RPBE predicts that Zr on Co's site in hcp Co in P63/mmc (remark: this method missed its lab check) has a relaxation volume ΔV_rel of 10.0 Å³, a rate of change of formation energy with (001) in-plane biaxial tensile strain of -158 meV/% and a dE_f/dε (uniaxial stress ∥ [100], tensile ε > 0) of -45 meV/%.

RPBE gives substitutional vanadium in molybdenum (remark: the same calculation in PBEsol missed its lab check) a relaxation volume ΔV_rel of -2.3 Å³, a rate of change of formation energy with (110) in-plane biaxial tensile strain of 40 meV/% and a dE_f/dε (uniaxial stress ∥ [100], tensile ε > 0) of 18 meV/%.